Simulation summary

Within rev-vdW-DF2//r2SCAN+rVV10, the reaction OH(surface) + HF(g) → F(surface) + H2O(g) on α-quartz SiO2(0001) with 9.7 nm⁻² geminal silanols, after F substitution of 6.3 nm⁻² OH (1.44 nm² slab cell) (remark: not checked against measurements) is found to have a coverage-averaged reaction energy, 0 → this coverage of -0.17 eV and an interval-averaged reaction energy (coverage from 3.5/nm² to the current coverage) of -0.18 eV. Within harmonic transition-state theory on r2SCAN+rVV10//rev-vdW-DF2, the reaction AlH2(EtCp)* → AlH(EtCp)* + H* on Al/Co-terminated CoAl(110) (remark: the same calculation in rev-vdW-DF2 missed its lab check on barriers; the slab's lower magnetic state isn't used) is found to have a log₁₀ of the forward rate constant k_f (s⁻¹) at 200 °C of 12.8, a log₁₀ of the forward rate constant k_f (s⁻¹) at 300 °C of 12.8, a log₁₀ of the forward rate constant k_f (s⁻¹) at 400 °C of 12.9, a lg(k_rev/s⁻¹) at 300 °C, site-normalised, unit coverages of 12.4 and a log10 γ at 300 °C, γ = reaction probability per gas-surface collision of 0.0. gaseous (CH3)2NCNCH(CH3)2 was studied in ωB97M-V//ωB97X-D3(BJ) (remark: not checked against measurements), where its electron affinity E(optimized neutral) − E(optimized anion) equals 1.02 eV. Within r2SCAN with semicore states, an O atom (bonded to 2 Ga and 1 Zn at 1.81 to 2.03 Å) in Ga-Zn-O in the amorphous phase (Ga:Zn at. ratio 2:1) (undefected host, quenched structure no. 1) (remark: such values missed their lab check; a learned potential made the glass) is found to have an oxygen-17 quadrupolar coupling C_Q of 4.16 MHz. Within r2SCAN on HSE06 geometries, the F_O–F_i pair in baddeleyite-type HfO2 (charge +1, spin 1/2, on the O site with 3 Hf at a mean 2.08 Å, about C1 symmetry, nucleus: O with 1 F at 2.13 Å, 3 Hf at 2.16 to 2.22 Å and 1 O at 2.22 Å, with the most spin) (remark: a lower, rearranged state exists) is found to have a nuclear quadrupole coupling constant of ¹⁷O of -10.3 MHz and an integrated spin magnetization in the atom's Voronoi volume of 0.662 electrons. the gas-phase ligand exchange NbI5 + Si2H6 → NbHI4 + SiH3SiH2I was studied in r2SCAN-D4//ωB97X-D3(BJ) (remark: not checked against measurements), where its activation enthalpy ΔH‡ at 298 K for the singlet pathway from isolated reactants equals 59.9 kJ mol⁻¹. Within DFT-r2SCAN, a Zn atom (bonded to 4 O; 3.86 Å from the defect) at interstitial H (charge -1; as H on metal; nearest metals Zn at 1.7 Å, Zn at 1.8 Å, In at 2.1 Å, In at 3.1 Å and In at 3.3 Å) in amorphous In-Ga-Zn oxide (In:Ga:Zn = 2:1:1) (remark: not checked against measurements; a learned potential made the glass; usually not the lowest form at this charge; without the cell's charged background, about 0.2 eV higher per unit of positive charge; with the core hole its sign may differ) is found to have an initial-state ΔBE(Zn 1s) vs. the Zn mean in the defect-free film of 0.20 eV and an initial-state Zn 1s core-level binding energy shift relative to the same atom in the defect-free structure of -0.12 eV. Within ωB97M-V/SMD//B3LYP-D4, the third transition state in the aqueous cleavage of the Ge-F bond of [GeF4-F]⁻ by water (3 further explicit waters, in pure water, associative path; at this point: Ge-F breaks and H transfer) is found to have a Ge–F(leaving group) Wiberg bond index of 0.06, an IAO charge on the central Ge atom of 1.89 e and an IAO atomic charge on the departing F atom of -0.58 e. Within rev-vdW-DF2//r2SCAN+rVV10, the reaction N-H* + RuO4 → N-RuO3(OH)* on β-Si3N4(0001) with 6.0 Si-H and 6.0 NH per nm² (1.50 nm² cell) (remark: r2SCAN+rVV10 missed its lab check on barriers) is found to have an apparent activation energy relative to the separated reactants of 1.26 eV. the reaction Rh(CH2CHCHCH2)Cp(g) → Rh(s) + 25/4 C(s) + 11/4 CH4(g) was studied in r2SCAN+rVV10//rev-vdW-DF2 (remark: this method missed its lab check, putting depositions too far uphill), where its electronic reaction energy ΔE_r equals -4.87 eV, its free energy change of the reaction at 200 °C, 1 bar of each gas equals -5.83 eV, its free energy change of the reaction at 300 °C, 1 bar of each gas equals -6.01 eV and its free energy change of the reaction at 400 °C, 1 bar of each gas equals -6.18 eV. Within CCSD(T)//ωB97X-D3(BJ), the formation of the AlI⁺/F⁻ ion pair in electron collisions with free AlFI molecules (remark: not checked against measurements) is found to have a thermochemical reaction threshold ΔE(0 K) of 10.10 eV. The Hf_In–Li_Zn pair in ZnGaInO4 (No. 10) (Ga and Zn ordered in rows, charge 0, on the In site with 6 O at 2.17 to 2.23 Å, atom: O with 1 Li at 1.99 Å, 1 Hf at 2.03 Å and 2 In at 2.13 to 2.15 Å, 2.0 Å from the defect) was studied in HSE06 ΔSCF on r2SCAN geometries (remark: such values missed their lab check), where its O 1s XPS chemical shift vs. the equivalent site in the defect-free crystal equals -0.27 eV and its ΔE_B(O 1s) relative to the perfect-crystal O site average equals -0.51 eV. gaseous GeCl(NH2) (name: amidochlorogermanium) was studied in ωB97M-V//ωB97X-D3(BJ), where its Ge 4p character of the excess-electron orbital in the relaxed anion equals 91 %, its Cl 3p character of the excess-electron orbital in the relaxed anion equals 6 % and its root-mean-square radius of the excess electron's orbital at the optimized anion geometry equals 2.0 Å. Within RPBE//r2SCAN+rVV10, the reaction GeH4 → GeH3* + H* (dissociative adsorption) on clean Ir(111) (in-plane supercell area 1.02 nm²) (remark: not checked against measurements) is found to have an energy of the product at the best site found, relative to the separated reactants of -0.82 eV. the gas-phase reaction W(OEt)6 → W(OEt)5 + OEt was studied in a collision-limit estimate on ωB97M-V//PBE0-D3(BJ) (remark: not checked against measurements), where its upper-limit estimate of log10(k_∞ / s⁻¹) at T = 200 °C equals -11.8, its upper-limit estimate of log10(k_∞ / s⁻¹) at T = 300 °C equals -6.0 and its upper-limit estimate of log10(k_∞ / s⁻¹) at T = 400 °C equals -2.0. Within RPBE//rev-vdW-DF2, RuO(C6H6)(a) → Ru(C6H6)(a) + O(a) on the Ru(10-15) facet (remark: this method puts whole depositions too far uphill; a bond is so stretched that an adsorbate may be little more than its pieces) is found to have an energy of reaction with all species adsorbed separately of -0.73 eV. gaseous Ga(OiPr)2 (name: diisopropoxogallium) was studied in ωB97M-V//ωB97X-D3(BJ) (remark: not checked against measurements), where its ionization energy without geometry relaxation equals 7.86 eV, its adiabatic ionisation potential (AIP) equals 6.80 eV, its EA (vertical) equals 1.49 eV, its electron affinity E(optimized neutral) − E(optimized anion) equals 2.36 eV and its vertical detachment energy of the anion equals 2.85 eV. the formation of Ta(NH2)(HI)I3* from Ta(NH3)I4* on the N-terminated (10-11) facet of ε-phase TaN was studied in r2SCAN+rVV10//rev-vdW-DF2 (remark: the same calculation in rev-vdW-DF2 missed its lab check; only an estimate, as no saddle converged), where its E_TS − E_IS, with the adsorbed reactant as initial state equals 2.11 eV. Within DFT-r2SCAN, a Zn atom (bonded to 4 O; 3.90 Å from the defect) at an O vacancy holding one H (charge +1; as H on metal; the missing O was bonded to 1 In and 3 Zn; nearest metals Zn at 1.9 Å, Zn at 2.0 Å, In at 2.4 Å, Zn at 2.8 Å and Zn at 3.1 Å) in In-Zn-O in the amorphous phase (In:Zn at. ratio 1:5) (remark: not checked against measurements; a learned potential made the glass; without the cell's charged background, about 0.2 eV higher per unit of positive charge; with the core hole its sign may differ) is found to have an initial-state ΔBE(Zn 1s) vs. the Zn mean in the defect-free film of -0.10 eV and an initial-state Zn 1s core-level binding energy shift relative to the same atom in the defect-free structure of -0.01 eV. A Br atom (bonded to 3 Rh of the surface; one of 2 alike) of reacted Br2 (split into 2 × Br (on Rh)) on clean Rh(111) (coverage = 1.01/nm2) was studied in r2SCAN on r2SCAN+rVV10 geometries (remark: other products may be lower), where its ground-state Bader charge of Br equals -0.27 e, its Bader charge on Br in the core-hole state, including the charge of the hole equals 0.06 e and its extra electrons in the adsorbate's Bader volumes with the core hole relative to the ground state (overestimate of charge transfer) equals 0.69. Within HSE06-D3(BJ) on r2SCAN+rVV10 geometries, one O2 molecule on free-standing monolayer 1H-WSe2 with two Se vacancies, one in each face and as close as they can be (remark: r2SCAN+rVV10 missed its lab check on the few such cases measured; the molecule can also react with the sheet) is found to have an adsorption energy E_ads in the physisorbed state (negative when bound) of -0.159 eV. An In atom (bonded to 6 O; 3.83 Å from the defect) at interstitial H (charge -1; as a hydroxyl; nearest metals In at 2.3 Å, Zn at 2.4 Å, In at 2.5 Å, Zn at 2.5 Å and In at 2.7 Å) in a-In–Ga–Zn–O with cation ratio In:Ga:Zn = 4:1:1 was studied in DFT-r2SCAN (remark: such values missed their lab check, which had only other elements; a learned potential made the glass; it may ionize in a larger cell; metals trap two of the electrons, and in HSE06 such forms are almost never as stable as charge +1; the sign means little, as η is near 1), where its ¹¹⁵In quadrupolar coupling constant C_Q equals -117 MHz and its quadrupolar asymmetry equals 0.97. Within ωB97M-V/C-PCM//B3LYP-D4 with no outer waters and a literature proton hydration energy, the dissociation equilibrium [Sn(H2O)5]²⁺ ⇄ H⁺ + [Sn(OH)(H2O)3]⁺ + H2O in aqueous medium (remark: the same calculation in ωB97M-V/SMD missed its lab check) is found to have an acid ionization constant (pK_a) at 25 °C of -6.1. Within scalar-relativistic r2SCAN, a pair of neutral B and Sb atoms in vacuum (lowest electronic state found, interaction energy divided by the bare nuclear Coulomb repulsion) (remark: not checked against measurements) is found to have a screening function at an interatomic distance of 0.125 Å of 0.394, a screening function at an interatomic distance of 0.15 Å of 0.345, a screening function at an interatomic distance of 0.2 Å of 0.270, a screening function at an interatomic distance of 0.25 Å of 0.212, a screening function at an interatomic distance of 0.3 Å of 0.167 and a screening function at an interatomic distance of 0.35 Å of 0.135. Hf(N(CH3)2)4(NH) adsorbed on Hf/N-terminated HfN(100) was studied in RPBE//rev-vdW-DF2 (remark: the same calculation in rev-vdW-DF2 missed its lab check; the program warned about an electronic state), where its E_form using solid Hf and CH4, NH3 and H2 gases as references equals 5.92 eV. the gas-phase dissociative electron attachment e⁻ + SiMe3(NHMe) → SiMe2(NHMe) + CH3⁻ was studied in B2GP-PLYP-D3(BJ)//ωB97X-D3(BJ) (remark: not checked against measurements), where its thermochemical reaction threshold ΔE(0 K) equals 3.84 eV. Within r2SCAN+rVV10, Al4 cluster on Mo(110) (most favorable lying-down configuration) is found to have a minimum Al–Al distance within the cluster of 2.70 Å, a d_min to surface Mo of 2.61 Å, a Bader charge transfer from the cluster to the support (positive when the cluster loses electrons) of 1.68 e, a cluster-projected net spin moment, Hirshfeld scheme of 0.0 Bohr magnetons and a cluster adhesion energy referenced to the unrelaxed gas-phase cluster in its supported shape (positive means bound) of 11.81 eV. An O atom (bonded to 3 Ga; 2.99 Å from the defect) at an O vacancy (charge +2; the missing O was bonded to 3 Ga; nearest metals Ga at 2.1 Å, Ga at 2.1 Å, Ga at 2.3 Å, Ga at 2.7 Å and Ga at 3.1 Å) in amorphous Ga2O3 was studied in DFT-r2SCAN (remark: not checked against measurements; a learned potential made the glass; without the cell's charged background, about 0.2 eV higher per unit of positive charge; with the core hole its sign may differ), where its initial-state ΔBE(O 1s) vs. the O mean in the defect-free film equals -0.23 eV and its initial-state O 1s core-level binding energy shift relative to the same atom in the defect-free structure equals 0.12 eV. the gas-phase reaction Ru(C6H6) + Si(OH)(NH2)3 → RuH(OSi(NH2)3)(C6H6) (second reactant: a molecular model of a silanol on nitride; surface modeled: silicon nitride) was studied in ωB97M-V//ωB97X-D3(BJ) (ωB97X-V for some structures) (remark: not checked against measurements; another of the model's groups binds in the highest saddle, which may lie too low), where its enthalpy of activation at 298 K (triplet pathway, from separated reactants) equals 10.7 kJ mol⁻¹. Within PBEsol ΔSCF on r2SCAN+rVV10 geometries, a surface Cu atom (bonded to 9 Cu, and to Hf of the adsorbate; 0.3 Å below the adsorbate-free surface's top heavy atom) beside intact adsorbed HfBr4 on clean Cu(111) (coverage = 1.14/nm2) (remark: its lab check passed, but had no case like this) is found to have a Cu 2p3/2 core-level binding energy relative to E_F (calibrated against one experimental peak) of 933.34 eV and a XPS chemical shift of Cu 2p3/2 from the substrate component of 0.53 eV. Within rev-vdW-DF2, gaseous NiC6H5O, the monomer of Ni2(C5H5)2(CO)2 (from the crystal with space group P-1, 4 formula units per primitive cell, an ordered model of a disordered crystal) is found to have a dipole moment magnitude of 1.93 D. An ordered monolayer of the amine C18H39N (R-NH2 → RNH2*, R = octadecyl) on clean Co(0001) (4.76 molecules per square nanometre, with 1 in the computational cell) was studied in optB88-vdW on rev-vdW-DF2 geometries (remark: not checked against measurements; uncertain by about 0.2 μB), where its m_spin(coated FM slab) − m_spin(uncoated FM slab) equals -0.3 μB per molecule.